DFT-PBEsol run on CdGa2Li (P2/m, #10), Va_{Ga}⁰ center (site 2 of 2), supercell size: 24 atoms finished: average outward displacement of the defect's nearest neighbors = -0.032 Å, maximum change in position of a host atom = 0.110 Å
DFT-PBE run on HfSSe3Zr (P3m1, #156), Hf_{i}⁰ center, referenced to the elemental phases, 24 atoms per supercell, biaxial ε_∥ = +0.75% in (0001) (remark: doubtful: it includes the strain energy of another functional's geometry) finished: formation energy = -1.19 eV
PBEsol+D3(BJ) run on Al3As4GaIn4Sb4 (R3m, #160) (remark: doubtful: it includes the strain energy of another functional's geometry) finished: mixing enthalpy with respect to R3m InGaAsSb and R3m InAlAsSb = 0.599 meV atom⁻¹
PET-OMat-S (machine-learned potential) run on AlGa2NP2 (Imm2, #44), (100) surface plane, t_film = 3.6 Å finished: surface energy = 0.62 J/m^2
DFT-PBE run on CN5Zr6 (C2/m, #12) finished: density of states within about 0.4 eV of the Fermi energy = 0.299 states/eV per atom
DFT (LDA) run on WSiGe (P3212), (0001) surface, 8.9 Å film (remark: doubtful: it includes the strain energy of another functional's geometry) finished: surface energy = 1.87 J/m^2
PBE+D3(BJ) run on YInCl2 (R3m), sheet, 1 layer finished: cleavage energy E_cl = 0.26 J/m^2
DFT (LDA) run on CdPSe3 (R-3, #148) finished: hole eff. mass (directional harmonic avg.) = 0.914 m0
DFT-PBEsol run on BaH2 (Fm-3m, #225), Sr_{Ba} center, substituted fraction x = 1/16 finished: computed largest E_g near the Fermi energy = 0.808 eV, computed occupied-unoccupied gap = 0.808 eV
DFT-PBEsol run on InAlPAs (R3m), neutral P interstitial, under -1.5% of biaxial strain in the (0001) plane (on the ordered crystal's own axes), 28-atom cell finished: maximum change in position of a host atom = 1.143 Å
DFT-r2SCAN run on CNNaO (R3m, #160), Va_{N}⁰ center, supercell size: 52 atoms finished: M_tot per cell = 1 μB, largest atomic spin magnetic moment = 0.176 μB
HSE06@PBE run on GeS2 (P4_2/nmc, #137) finished: computed electronic band gap = 2.16 eV [measured: GeS2 (phase not stated): band gap 3.4 eV]
MACE-MPA-0 (machine-learned potential) run on AlCdInO4 (R3m, #160) finished: cell volume per atom = 12.7 A^3/atom
DFT (LDA) run on BP (P63/mmc), sheet, 1 layer finished: heat of formation = 0.07 eV/atom
MACE-MPA-0 (machine-learned potential) run on Al5CuMoW (P4/mmm, #123), Pd_{Cu} center, substituted fraction x = 1/4 finished: energy of substitution = 0.11 eV
DFT-PBE run on In3Al2AsP4 (P1), Cd substituting for In (site 1 of 3), 1 in 9 finished: computed largest E_g near the Fermi energy = 1.041 eV, computed occupied-unoccupied gap = 0.000 eV